Task: estimate the r2SCAN meta-GGA result for F_i diffusion in Ru in P6_3/mmc (remark: not checked against measurements; reaching this path from the most stable site may cost more).
Answer: [001] migration barrier ΔE_mig without zero-point vibrational energy (ZPVE) 0.56 eV and energy barrier to diffusion along [001] with zero-point correction 0.54 eV

Task: estimate the PBEsol on rescaled r²SCAN geometries result for I_i diffusion in CuAl2 intermetallic in I4/mcm (via a kick-out step in which I replaces a lattice Al atom) (remark: not checked against measurements; the small cell strains the interstitial, raising its energy; the small cell strains the saddle, raising its energy; the whole cell distorts at a saddle, so it may depend much on the cell's size).
Answer: [001] migration barrier ΔE_mig without zero-point vibrational energy (ZPVE) 0.73 eV and diffusion barrier along [001] with r2SCAN zero-point correction 0.72 eV

Task: estimate the PBEsol on rescaled r²SCAN geometries result for H_i diffusion in vanadium silicide (VSi2) in P6_222 (remark: not checked against measurements).
Answer: [001] migration barrier ΔE_mig without zero-point vibrational energy (ZPVE) 0.38 eV and diffusion barrier along [001] with r2SCAN zero-point correction 0.34 eV